gallium zinc oxide (amorphous, 1 Ga per 1 Zn), Zn atom (bonded to 4 O; 3.58 Å from the defect) at an O vacancy holding one H (charge -1; as H on metal; the missing O was bonded to 2 Ga and 1 Zn; nearest metals Ga at 1.4 Å, Ga at 2.0 Å, Zn at 2.0 Å, Ga at 3.3 Å and Ga at 3.5 Å); r2SCAN (remark: not checked against measurements; a learned potential made the glass; metals trap two of the electrons; includes a lasting rearrangement of the glass; without the cell's charged background, about 0.2 eV higher per unit of positive charge; with the core hole its sign may differ); ΔEB(Zn 1s, initial state) with respect to the pristine-film Zn average: -0.62 eV; initial-state Zn 1s core-level binding energy shift relative to the same atom in the defect-free structure: -0.21 eV
indium zinc oxide (amorphous, 1 In per 3 Zn), Zn atom (bonded to 4 O; 2.08 Å from the defect) at an O vacancy (charge +2; the missing O was bonded to 1 In and 3 Zn; nearest metals Zn at 2.1 Å, Zn at 2.1 Å, In at 2.5 Å, Zn at 2.8 Å and In at 3.3 Å); r2SCAN (remark: not checked against measurements; a learned potential made the glass; without the cell's charged background, about 0.2 eV higher per unit of positive charge; with the core hole its sign may differ); ΔEB(Zn 1s, initial state) with respect to the pristine-film Zn average: 0.60 eV; initial-state Zn 1s core-level binding energy shift relative to the same atom in the defect-free structure: 0.25 eV
gallium zinc oxide (amorphous, 1 Ga per 5 Zn), Zn atom (bonded to 4 O; 3.71 Å from the defect) at interstitial H (charge +1; as a hydroxyl; nearest metals Ga at 2.4 Å, Zn at 2.4 Å, Zn at 2.5 Å, Ga at 2.6 Å and Zn at 2.7 Å); r2SCAN (remark: not checked against measurements; a learned potential made the glass; without the cell's charged background, about 0.2 eV higher per unit of positive charge; with the core hole its sign may differ); ΔEB(Zn 1s, initial state) with respect to the pristine-film Zn average: -0.18 eV; initial-state Zn 1s core-level binding energy shift relative to the same atom in the defect-free structure: -0.03 eV
amorphous InGaZnO4 of low density (4.75 g/cm³), Zn atom (bonded to 4 O; 3.95 Å from the defect) at an O vacancy with one H 4.3 Å away (charge +1; as H on metal; the missing O was bonded to 2 In and 1 Ga; the metals nearest to the vacant site are Ga at 1.9 Å, In at 2.4 Å, In at 2.9 Å, Zn at 3.3 Å and Zn at 4.0 Å); r2SCAN (remark: not checked against measurements; a learned potential made the glass; without the cell's charged background, about 0.2 eV higher per unit of positive charge; with the core hole its sign may differ); ΔEB(Zn 1s, initial state) with respect to the pristine-film Zn average: -0.04 eV; initial-state Zn 1s core-level binding energy shift relative to the same atom in the defect-free structure: 0.04 eV
In-Ga-Zn oxide (amorphous, 2:1:3 metal atomic ratio), Zn atom (bonded to 4 O; 3.53 Å from the defect) (the higher in shift of 2 such) at an O vacancy (charge 0; the missing O was bonded to 3 In; nearest metals In at 1.9 Å, In at 2.0 Å, In at 2.6 Å, Ga at 2.7 Å and Ga at 3.2 Å); r2SCAN (remark: not checked against measurements; a learned potential made the glass; with the core hole its sign may differ); ΔEB(Zn 1s, initial state) with respect to the pristine-film Zn average: 0.27 eV; initial-state Zn 1s core-level binding energy shift relative to the same atom in the defect-free structure: 0.07 eV
In-Ga-Zn oxide (amorphous, 2:1:2 metal atomic ratio), Zn atom (bonded to 4 O; 3.80 Å from the defect) at an O vacancy (charge 0; the missing O was bonded to 2 Ga and 1 Zn; nearest metals Ga at 1.3 Å, Zn at 1.9 Å, Ga at 2.7 Å, Zn at 2.8 Å and In at 3.4 Å); r2SCAN (remark: not checked against measurements; a learned potential made the glass; includes a lasting rearrangement of the glass; with the core hole its sign may differ); ΔEB(Zn 1s, initial state) with respect to the pristine-film Zn average: 0.23 eV; initial-state Zn 1s core-level binding energy shift relative to the same atom in the defect-free structure: -0.08 eV
In-Ga-Zn oxide (amorphous, 1:4:1 metal atomic ratio), Zn atom (bonded to 4 O; to 5 O without the defect; 3.34 Å from the defect) at an O vacancy holding two H (charge 0; as two H on metals; the missing O was bonded to 3 Ga; nearest metals Ga at 2.1 Å, Ga at 2.3 Å, Ga at 2.9 Å, Zn at 3.0 Å and Ga at 3.2 Å); r2SCAN (remark: not checked against measurements; a learned potential made the glass; includes a lasting rearrangement of the glass; with the core hole its sign may differ); ΔEB(Zn 1s, initial state) with respect to the pristine-film Zn average: -0.22 eV; initial-state Zn 1s core-level binding energy shift relative to the same atom in the defect-free structure: -0.10 eV
indium zinc oxide (amorphous, 1 In per 5 Zn), Zn atom (with a share of the trapped electrons; neighbours O at 1.97, 2.04 and 2.10 Å; nearest metal Zn at 2.58 Å; 1.64 Å from the defect) at an O vacancy with one H 2.2 Å away (charge -1; as H on metal; the missing O was bonded to 4 Zn; the metals nearest to the vacant site are Zn at 1.6 Å, Zn at 1.6 Å, Zn at 1.9 Å, Zn at 2.3 Å and Zn at 3.4 Å); r2SCAN (remark: not checked against measurements; a learned potential made the glass; it may ionize in a larger cell; metals trap two of the electrons, and in HSE06 such forms are almost never as stable as charge +1; without the cell's charged background, about 0.2 eV higher per unit of positive charge; with the core hole its sign may differ); ΔEB(Zn 1s, initial state) with respect to the pristine-film Zn average: 0.59 eV; initial-state Zn 1s core-level binding energy shift relative to the same atom in the defect-free structure: 0.94 eV
In-Ga-Zn oxide (amorphous, 2:3:1 metal atomic ratio), Zn atom (bonded to 4 O; 2.68 Å from the defect) at an O vacancy (charge 0; the missing O was bonded to 2 Ga and 1 Zn; nearest metals Ga at 1.6 Å, Ga at 1.7 Å, Zn at 2.7 Å, Ga at 3.4 Å and Zn at 3.5 Å); r2SCAN (remark: not checked against measurements; a learned potential made the glass; with the core hole its sign may differ); ΔEB(Zn 1s, initial state) with respect to the pristine-film Zn average: 0.37 eV; initial-state Zn 1s core-level binding energy shift relative to the same atom in the defect-free structure: 0.29 eV
amorphous In-Ga-Zn oxide (In:Ga:Zn = 1:3:6), Zn atom (bonded to 5 O; 3.51 Å from the defect) at an O vacancy holding one H (charge -1; as H on metal; the missing O was bonded to 1 Ga and 2 Zn; nearest metals Ga at 1.8 Å, Zn at 1.9 Å, Zn at 2.5 Å, Ga at 2.9 Å and Zn at 3.4 Å); r2SCAN (remark: not checked against measurements; a learned potential made the glass; it may ionize in a larger cell; metals trap two of the electrons, and in HSE06 such forms are almost never as stable as charge +1; without the cell's charged background, about 0.2 eV higher per unit of positive charge; with the core hole its sign may differ); ΔEB(Zn 1s, initial state) with respect to the pristine-film Zn average: 0.33 eV; initial-state Zn 1s core-level binding energy shift relative to the same atom in the defect-free structure: 0.06 eV
In-Ga-Zn oxide (amorphous, 3:2:1 metal atomic ratio), Zn atom (bonded to 4 O; 3.52 Å from the defect) at interstitial H (charge -1; as H on metal; nearest metals In at 1.8 Å, Zn at 2.1 Å, Ga at 2.7 Å, Zn at 3.1 Å and Ga at 3.5 Å); r2SCAN (remark: not checked against measurements; a learned potential made the glass; usually not the lowest form at this charge; without the cell's charged background, about 0.2 eV higher per unit of positive charge; with the core hole its sign may differ); ΔEB(Zn 1s, initial state) with respect to the pristine-film Zn average: -0.20 eV; initial-state Zn 1s core-level binding energy shift relative to the same atom in the defect-free structure: -0.27 eV
In-Ga-Zn oxide (amorphous, 1:1:4 metal atomic ratio), Zn atom (bonded to 4 O; 3.88 Å from the defect) at interstitial H (charge -1; as a hydroxyl; nearest metals Zn at 2.3 Å, Zn at 2.7 Å, Zn at 2.7 Å, Ga at 2.8 Å and In at 2.8 Å); r2SCAN (remark: not checked against measurements; a learned potential made the glass; metals trap two of the electrons, and in HSE06 such forms are almost never as stable as charge +1; includes a lasting rearrangement of the glass; without the cell's charged background, about 0.2 eV higher per unit of positive charge; with the core hole its sign may differ); ΔEB(Zn 1s, initial state) with respect to the pristine-film Zn average: 0.18 eV; initial-state Zn 1s core-level binding energy shift relative to the same atom in the defect-free structure: 0.23 eV